Calculated properties

rev-vdW-DF2 predicts that atomic Ru adsorbed on Ru/Si-terminated CsCl-type RuSi(110) precovered with 14.4 Si per nm² (surface cell area 0.97 nm²) has a shortest Ru-Si distance (adsorbate Ru, surface Si) of 2.32 Å and a shortest adsorbate-surface Ru-Ru bond length of 2.89 Å.